Computed values

| formula | symmetry | system | method | remark | result |
|---|---|---|---|---|---|
| monoclinic Ge3O8Sr2 | C2/m | - | r²SCANh | - | calculated direct band gap 4.84 eV; calculated energy gap including spin-orbit interaction 4.49 eV; density 5.32 g/cm³; E_hull (compound itself excluded from the hull) 54 meV per atom |
| orthorhombic Ge2IrLa | Cmcm | - | DFT-r2SCAN | - | formation energy from the elements -0.9 eV atom⁻¹ |
| In3GaP4 | P-43m | (211) surface | r²SCAN+rVV10 | - | surface energy per unit area 0.6 J/m² |
| tetragonal AsFMnSr (103) | P4/nmm | - | DFT-r2SCAN | may be polar | surface energy per unit area 0.9 J/m² |